Task: estimate the PBEsol result for Ni$_{48}$Al$_{12}$O$_{40}$ with an amorphous structure (melt-and-quench model, FM starting guess for the moments) (remark: its elements have begun to separate, so it may depend on the cell's size; a learned potential made the glass).
Answer: typical nearest-neighbour Al–Al separation 2.99 angstrom, typical d(Al–nearest O) 1.76 angstrom, typical d(Al–nearest Ni) 2.80 angstrom, typical nearest-neighbour O–O separation 2.61 angstrom, typical d(O–nearest Ni) 1.87 angstrom and typical nearest-neighbour Ni–Ni separation 2.36 angstrom